an N dangling bond (backed by two Si) near the interface of Si3N4 on the polar faces of GaN, 3.3 Å into the amorphous Si3N4 from interface 1, the Ga face, (0001), of GaN against Si3N4, total charge +1, reaction: N-H + H on an anion → bare N + H2; HSE06 (remark: one path at one site in one model; not checked against measurements); energy of the initial state relative to the neutral dangling bond alone, H2 in the gas and a hole at the valence edge of GaN: -4.46 eV
an N dangling bond (backed by three Ga) near the interface of SiO2 on the polar faces of GaN, 0.8 Å into the GaN from interface 2, the N face, (000-1), of GaN against SiO2, total charge +1, reaction: N-H + H on an anion → bare N + H2; HSE06 (remark: one path at one site in one model; not checked against measurements); energy of the initial state relative to the neutral dangling bond alone, H2 in the gas and a hole at the valence edge of GaN: -4.92 eV